Crystal; Case; Method; Remark; Result
GeH(GeH3)(OH)-GeH3 + CH3COOOH reaction (aqueous Ge-Ge oxidation, cluster model of Ge); 3 further explicit waters, etchant at 1 mol/L, multistep oxidation; PBE0-D3(BJ)/SMD//B3LYP-D4; "this method missed its lab check; ωB97M-V's barriers for Ge and SiGe are far above those from measured etch rates"; "Gibbs free energy of activation ΔG‡ at 25 °C for the greatest climb from the reactants or any previously reached minimum 93.6 kJ mol⁻¹; log₁₀(k_TST/s⁻¹) per bond (25 °C, [etchant] = 1 M) -3.6"
reaction of the silicon oxynitride model cluster Si(NH2)(OH)2-OSiH3 with HF in water to break the Si–O bond; 3 further explicit waters, etchant at 1 mol/L, associative path; ωB97M-V/SMD//B3LYP-D4; "this method missed its lab check; probably overstates the barrier, as another protonated group would leave first"; "Gibbs free energy of activation ΔG‡ at 25 °C for the greatest climb from the reactants or any previously reached minimum 75.5 kJ mol⁻¹; log₁₀(k_TST/s⁻¹) per bond (25 °C, [etchant] = 1 M) -0.4; log10 k_Eyring (second order, per bond, k in L mol⁻¹ s⁻¹, dilute limit, 25 °C) 7.3"
aqueous cleavage of the In-O bond of In(OH)2(H2O)-OZn(OH)(H2O)2 (a cluster model of an oxide of In, Ga, Zn or Sn, such as IGZO or ITO) by HF; 3 further explicit waters, etchant at 1 mol/L, a path on which the metal first binds the new group; LC-ωPBE-D3(BJ)/SMD//B3LYP-D4; "this method missed its lab check; the metal has fewer neighbors than in many solids, so may react far more easily than its film; the metal may hold too few waters; ωB97M-V's barriers on metals are below measured ones; forms with a further bridge, which can be much lower, were left out"; "Gibbs free energy of activation ΔG‡ at 25 °C for the greatest climb from the reactants or any previously reached minimum 36.9 kJ mol⁻¹; log₁₀(k_TST/s⁻¹) per bond (25 °C, [etchant] = 1 M) 6.3"
Si–O bond cleavage in Si(OSiH3)(OH)2-OSiH3 (a cluster model of SiO2) by HF in aqueous solution; no further explicit waters, etchant at 1 mol/L, associative path; r2SCAN-D4/SMD//B3LYP-D4; this method missed its lab check; "Gibbs free energy of activation ΔG‡ at 25 °C for the greatest climb from the reactants or any previously reached minimum 93.0 kJ mol⁻¹; log₁₀(k_TST/s⁻¹) per bond (25 °C, [etchant] = 1 M) -3.5"
Zn–O bond scission in Zn(OH)(H2O)2–OZn(OH)(H2O)2 by the HF2⁻ ion in water (cluster model of In-, Ga-, Zn- or Sn-based oxides like IGZO or ITO); 3 further explicit waters, etchant at 1 mol/L, a path on which the metal first binds the new group; PBE0-D3(BJ)/SMD//B3LYP-D4; "this method missed its lab check; the metal has fewer neighbors than in many solids, so may react far more easily than its film; the metal may hold too few waters; ωB97M-V's barriers on metals are below measured ones; forms with a further bridge, which can be much lower, were left out"; "effective activation Gibbs energy at 25 °C (maximum rise above the lowest preceding minimum, reactants and off-path minima included) 45.6 kJ mol⁻¹; log₁₀(k_TST/s⁻¹) per bond (25 °C, [etchant] = 1 M) 4.8"
F⁻ attack on GeF3-H in water with cleavage of the Ge–H bond; 3 further explicit waters, etchant at 1 mol/L, an alternative to the lowest path found, associative path; r2SCAN-D4/SMD//B3LYP-D4; "this method missed its lab check; rough, as a constrained structure stands in for a saddle; ωB97M-V's barriers for Ge and SiGe are far above those from measured etch rates"; Gibbs free energy of activation ΔG‡ at 25 °C for the greatest climb from the reactants or any previously reached minimum 82.4 kJ mol⁻¹
the aqueous cleavage of the Si-Si bond of Si(OH)F2-SiH3 (a cluster model of silicon) by OH⁻; 3 further explicit waters, etchant at 1 mol/L, an alternative to the lowest path found, associative path; r2SCAN-D4/SMD//B3LYP-D4; this method missed its lab check; Gibbs free energy of activation ΔG‡ at 25 °C for the greatest climb from the reactants or any previously reached minimum 49.9 kJ mol⁻¹
aqueous reaction Si(OH)3-NH2 + OH⁻ (Si–N scission, SiN_x cluster model); 4 further explicit waters, etchant at 1 mol/L, an alternative to the lowest path found, associative path; ωB97M-V/C-PCM//B3LYP-D4; "this method missed its lab check; ωB97M-V's Si-N barriers are far below those from measured etch rates"; Gibbs free energy of activation ΔG‡ at 25 °C for the greatest climb from the reactants or any previously reached minimum 58.8 kJ mol⁻¹
aqueous cleavage of the Si-Sb bond of SiH2(OH)-SbH2 (a cluster model of antimony-doped silicon) by HF2⁻; 3 further explicit waters, etchant at 1 mol/L, associative path; PBE0-D3(BJ)/SMD//B3LYP-D4; "this method missed its lab check; the vibrations don't confirm a saddle"; "Gibbs free energy of activation ΔG‡ at 25 °C for the greatest climb from the reactants or any previously reached minimum 50.3 kJ mol⁻¹; log₁₀(k_TST/s⁻¹) per bond (25 °C, [etchant] = 1 M) 4.0"
aqueous Si–C bond cleavage by H2O, assisted by NH3, in the low-k organosilicate model cluster SiF3-CH3; 3 further explicit waters, etchant at 1 mol/L, an alternative to the lowest path found, associative path; PBE0-D3(BJ)/SMD//B3LYP-D4; this method missed its lab check; Gibbs free energy of activation ΔG‡ at 25 °C for the greatest climb from the reactants or any previously reached minimum 141.2 kJ mol⁻¹
joint attack of aqueous HF and H3O⁺ on cluster-modeled low-k organosilicate (Si(CH3)2F-OSiH3) with Si-O bond rupture; 3 further explicit waters, etchant at 1 mol/L, its parts already together, direct path with no adduct; r2SCAN-D4/SMD//B3LYP-D4; "this method missed its lab check; a lower path may exist"; "Gibbs free energy of activation ΔG‡ at 25 °C for the greatest climb from the reactants or any previously reached minimum 87.3 kJ mol⁻¹; base-10 logarithm of the per-bond Eyring rate in s⁻¹ at 25 °C and a pre-associated etchant concentration of 1 mol L⁻¹ -2.5"
HO2⁻-mediated Si–H bond oxidation of the SiGeSn model cluster Si(SiH3)(SnH3)(OH)–H in aqueous solution; 3 further explicit waters, etchant at 1 mol/L, multistep oxidation; r2SCAN-D4/SMD//B3LYP-D4; this method missed its lab check; "Gibbs free energy of activation ΔG‡ at 25 °C for the greatest climb from the reactants or any previously reached minimum 35.9 kJ mol⁻¹; log₁₀(k_TST/s⁻¹) per bond (25 °C, [etchant] = 1 M) 6.5"
Si-H bond cleavage in SiH(GeH3)2-H (SiGe cluster model) by aqueous OH⁻; 3 further explicit waters, etchant at 1 mol/L, associative path; DLPNO-CCSD(T)/CBS//B3LYP-D4 plus ωB97M-V/SMD solvation; this method missed its lab check; "Gibbs free energy of activation ΔG‡ at 25 °C for the greatest climb from the reactants or any previously reached minimum 80.7 kJ mol⁻¹; log₁₀(k_TST/s⁻¹) per bond (25 °C, [etchant] = 1 M) -1.3"
Si–C cleavage reaction of SiF3-CH(SiH3)2 (a cluster modeling SiC or SiCO) with HF in water; 3 further explicit waters, etchant at 1 mol/L, an alternative to the lowest path found, associative path; LC-ωPBE-D3(BJ)/SMD//B3LYP-D4; this method missed its lab check; Gibbs free energy of activation ΔG‡ at 25 °C for the greatest climb from the reactants or any previously reached minimum 158.3 kJ mol⁻¹
the aqueous cleavage of the Si-O bond of C8H24O4Si4 (SMILES C[Si]1(C)O[Si](C)(C)O[Si:1](C)(C)[O:2][Si](C)(C)O1, between its mapped atoms) by OH⁻; 3 further explicit waters, etchant at 1 mol/L, associative path; ωB97M-V/C-PCM//B3LYP-D4; this method missed its lab check; "Gibbs free energy of activation ΔG‡ at 25 °C for the greatest climb from the reactants or any previously reached minimum 88.1 kJ mol⁻¹; log₁₀(k_TST/s⁻¹) per bond (25 °C, [etchant] = 1 M) -2.6"
aqueous cleavage of the Si-O bond of Si(OSi(OH)3)F2-OSi(OH)3 (a cluster model of SiO2) by H3PO4; 3 further explicit waters, etchant at 1 mol/L, associative path; r2SCAN-D4/SMD//B3LYP-D4; this method missed its lab check; "Gibbs free energy of activation ΔG‡ at 25 °C for the greatest climb from the reactants or any previously reached minimum 35.4 kJ mol⁻¹; log₁₀(k_TST/s⁻¹) per bond (25 °C, [etchant] = 1 M) 6.6"